Calculated properties

Ni8Zr (I4/mmm, No. 139) / PET-OMat-S (machine-learned potential) / mean atomic volume: 12 Å3/atom
Zr4Ti4Ag3Au (I4mm) / rVV10 / mean atomic volume: 20 Å3/atom